First-principles data

1. Zr6C in P-31m, No. 162: LDA (remark: doubtful: it includes the strain energy of another functional's geometry) ΔH_f -0.2 eV per atom
2. Au2Ag3 in R-3m, No. 166: optB88-vdW ΔH_f 0.0 eV per atom
3. Mg2SiGeBi4 in I-4, No. 82: r2SCAN+rVV10 ΔH_f 0.1 eV per atom
4. RbK4AuBi2 in R-3m, No. 166: vdW-DF-cx ΔH_f -0.5 eV per atom